Simulation summary

Meep, on r2SCAN+rVV10 with the gap of HSE06 gives orthorhombic MgGe₂B₁₂ in #62 an efficiency η of a metalens zone (λ = 633 nm) of 79 %.